First-principles data

Task: estimate the MACE-MPA-0+D3(BJ) (machine-learned potential) result for W₄S₅Se₃ in Cm (Cm ordered phase, 25% dissimilar pairs).
Answer: E − E(Cm order, 50% unlike pairs) -3.569 meV/atom